DFT results

formula & space group & case & functional & remark & result \\
\hline
Rh (fcc) sigma-7 (321)[$\bar{1}$11] symmetric tilt grain boundary with Zr solute & - & solute concentration at the boundary of 1 atom/0.81 nm² & GGA-PBEsol & only its sign in r2SCAN was checked against measurements & change in Griffith work of interfacial separation per solute atom (Rice-Wang, negative if embrittling), solute kept at the site where cleavage finds it -0.06 eV \\
H interstitial near the interface between HfO$_{2}$ and Ga-terminated GaAs(001) & - & 0.1 Å into the amorphous HfO2 from interface 2, the lower cation-terminated (001) face of GaAs against HfO2, bonded to 1 O at charge +1, bonded to 1 Ga + 1 Hf at charge -1 & HISS & one site in one model; the same calculation in HSE06 missed its lab check & thermodynamic charge transition level ε(+1/-1) referenced to the GaAs valence band maximum 1.24 eV \\
zinc-blende InP & F-43m & Mg on In's site next to P on In's site, charge -1, C1 symmetry, local vibrational mode: the 14th highest of 14 found about its light atoms, in a phonon gap & r²SCAN & its lab check passed, but had no case like this; further local modes may be missing & harmonic vibrational frequency 200 cm^-1; harmonic mode frequency ω (defect Mg as ²⁶Mg instead of ²⁴Mg) 198 cm^-1 \\
H-H bond scission in adsorbed H$_{2}$ to give 2 H* on Mo(321) precovered by 7.2 Cl nm⁻² & - & supercell area of 1.11 nm² & harmonic transition-state theory on rev-vdW-DF2 & this method missed its lab check on clean surfaces' barriers & log10 of the rate constant of the forward reaction in s⁻¹ at 200 °C 13.0; log10 of the rate constant of the forward reaction in s⁻¹ at 300 °C 13.0; log10 of the rate constant of the forward reaction in s⁻¹ at 400 °C 13.0; log10(k$_{rev}$/s⁻¹) at 300 °C, per site at unit coverages 5.1; decadic logarithm of the reactive sticking coefficient at 300 °C in the absence of blocking by the layer -0.3 \\